[HSE06 on r²SCAN geometries] amorphous Ga-Zn oxide (Ga:Zn = 1:2), O atom (bonded to 4 Zn; 2.79 Å from the defect) at interstitial H (charge -1; as H on metal; nearest metals Zn at 1.7 Å, Ga at 1.7 Å, Zn at 2.7 Å, Zn at 3.0 Å and Zn at 3.1 Å) (remark: such values missed their lab check; a learned potential made the glass; usually not the lowest form at this charge): C_Q (e²qQ/h) of ¹⁷O = -0.93 MHz
[LAK on r²SCAN geometries] amorphous oxide of Ga and Zn in the atomic ratio 5:1, O atom (neighbours Ga at 1.84 Å (which has 4 O), Ga at 1.84 Å (4 O), Zn at 2.06 Å (4 O); 2.35 Å from the defect) at an O vacancy (charge +2; the missing O was bonded to 3 Ga and 1 Zn; nearest metals Zn at 2.3 Å, Ga at 2.4 Å, Ga at 2.5 Å, Ga at 2.6 Å and Ga at 3.2 Å) (remark: such values missed their lab check; a learned potential made the glass; includes a lasting rearrangement of the glass): C_Q (e²qQ/h) of ¹⁷O = 4.90 MHz, EFG asymmetry parameter η = 0.24
[HSE06 on r²SCAN geometries] a-InGaZnO (In:Ga:Zn = 2:1:2), O atom (bonded to 1 In and 3 Zn; 3.29 Å from the defect) at an O vacancy holding one H (charge +1; as H on metal; the missing O was bonded to 1 In, 1 Ga and 1 Zn; nearest metals Ga at 1.9 Å, Zn at 2.2 Å, Zn at 2.7 Å, In at 3.0 Å and Ga at 3.7 Å) (remark: such values missed their lab check; a learned potential made the glass): C_Q (e²qQ/h) of ¹⁷O = -3.11 MHz
[LAK on r²SCAN geometries] amorphous oxide of Ga and Zn in the atomic ratio 1:5, O atom (bonded to 1 Ga and 3 Zn; 3.93 Å from the defect) at interstitial H (charge -1; as H on metal; nearest metals Zn at 1.6 Å, Zn at 1.8 Å, Zn at 3.0 Å, Zn at 3.0 Å and Zn at 3.2 Å) (remark: such values missed their lab check; a learned potential made the glass; usually not the lowest form at this charge; the sign means little, as η is near 1): C_Q (e²qQ/h) of ¹⁷O = -2.39 MHz
[HSE06 on r²SCAN geometries] a-InGaZnO (In:Ga:Zn = 2:3:1), O atom (bonded to 1 In and 2 Ga at 1.84 to 2.10 Å) (the higher in coupling of 2 such), defect-free, quenched sample 4 (remark: such values missed their lab check; a learned potential made the glass): C_Q (e²qQ/h) of ¹⁷O = 4.79 MHz
[r²SCAN] amorphous oxide of In and Ga in the atomic ratio 1:2, O atom (neighbours Ga at 1.88 Å (which has 4 O), Ga at 1.92 Å (3 O), Ga at 2.01 Å (5 O); 2.69 Å from the defect) at an O vacancy holding one H (charge -1; as H on metal; the missing O was bonded to 2 In and 1 Ga; nearest metals In at 1.9 Å, In at 1.9 Å, Ga at 1.9 Å, In at 3.3 Å and Ga at 3.5 Å) (remark: such values missed their lab check; a learned potential made the glass; metals trap two of the electrons, and in HSE06 such forms are almost never as stable as charge +1): C_Q (e²qQ/h) of ¹⁷O = 2.91 MHz, EFG asymmetry parameter η = 0.23
[r²SCAN] amorphous In-Ga-Zn oxide (In:Ga:Zn = 1:4:1), O atom (bonded to 3 In and 1 Ga at 2.00 to 2.30 Å), defect-free, quenched sample 8 (remark: such values missed their lab check; a learned potential made the glass): C_Q (e²qQ/h) of ¹⁷O = 3.30 MHz, EFG asymmetry parameter η = 0.65
[HSE06 on r²SCAN geometries] amorphous oxide of In and Zn in the atomic ratio 5:1, O atom (bonded to 4 In at 2.11 to 2.28 Å), defect-free, quenched sample 5 (remark: such values missed their lab check; a learned potential made the glass): C_Q (e²qQ/h) of ¹⁷O = 2.01 MHz
[LAK on r²SCAN geometries] amorphous In-Ga-Zn oxide (In:Ga:Zn = 5:1:6), O atom (bonded to 4 Zn; 3.46 Å from the defect) at an O vacancy (charge 0; the missing O was bonded to 1 In and 2 Zn; nearest metals In at 1.3 Å, Zn at 1.7 Å, Zn at 2.7 Å, Zn at 2.8 Å and Zn at 3.2 Å) (remark: such values missed their lab check; a learned potential made the glass; includes a lasting rearrangement of the glass): C_Q (e²qQ/h) of ¹⁷O = 1.72 MHz
[HSE06 on r²SCAN geometries] a-InGaZnO (In:Ga:Zn = 3:1:1), O atom (bonded to 2 In, 1 Ga and 1 Zn; 3.00 Å from the defect) at interstitial H (charge +1; as a hydroxyl; nearest metals In at 2.6 Å, Ga at 2.7 Å, In at 2.7 Å, In at 2.9 Å and In at 3.0 Å) (remark: such values missed their lab check; a learned potential made the glass): C_Q (e²qQ/h) of ¹⁷O = -2.18 MHz
[LAK on r²SCAN geometries] amorphous oxide of In and Ga in the atomic ratio 3:1, O atom (neighbours Ga at 1.85 Å (which has 5 O), In at 2.05 Å (5 O), In at 2.12 Å (5 O); 2.39 Å from the defect) at an O vacancy (charge +2; the missing O was bonded to 3 In and 1 Ga; nearest metals In at 2.2 Å, Ga at 2.2 Å, In at 2.3 Å, In at 2.5 Å and In at 3.3 Å) (remark: such values missed their lab check; a learned potential made the glass; the structure isn't a minimum in HSE06): C_Q (e²qQ/h) of ¹⁷O = 4.16 MHz, EFG asymmetry parameter η = 0.27
[HSE06 on r²SCAN geometries] a-InGaZnO (In:Ga:Zn = 1:3:6), O atom (bonded to 1 In, 1 Ga and 1 Zn at 1.81 to 2.07 Å), defect-free, quenched sample 7 (remark: such values missed their lab check; a learned potential made the glass): C_Q (e²qQ/h) of ¹⁷O = 5.76 MHz